Hf2TaB6 (P6/mmm)
functional: PET-MAD-S 1.6 (machine-learned potential)
remark: without LO-TO splitting
highest-frequency Γ mode without LO–TO splitting: 784 cm⁻¹

Ti₄FeAu₃ intermetallic (P4/mmm), ε_biax = -1.5% in the (110) plane
functional: SevenNet-0 (machine-learned potential)
energy relative to the unstrained structure: 3.006 meV/atom
average in-plane normal stress (+ tensile, − compressive): -2.039 GPa